Simulation summary

[PBEsol on HSE06 geometries] c-In₂O₃, Mg–Al defect pair (Mg_In–Al_In), charge 0, spin 1/2, on the In site with 6 O at a mean 2.18 Å and the In site with 6 O at a mean 2.19 Å, about C1 symmetry, nucleus: In with 6 O at 2.13 to 2.35 Å, 2.35 Å from the atom with the most spin (remark: a lower, rearranged state exists; the isotropic part lacks core polarization): isotropic hyperfine coupling constant a_iso for ¹¹⁵In = -47.3 MHz, ¹¹⁵In dipolar hyperfine coupling T (A∥ = A_iso + 2T) = -1.95 MHz